Calculations on an O atom (bonded to 1 In, 1 Ga and 1 Zn at 1.83 to 2.06 Å) in amorphous InGaZnO4 (defect-free, quenched sample 6) with DFT (r2SCAN) (remark: such values missed their lab check; a learned potential made the glass; the sign means little, as η is near 1) yield a ¹⁷O NMR quadrupolar coupling parameter C_Q of 5.52 MHz and a η (EFG) of 0.91.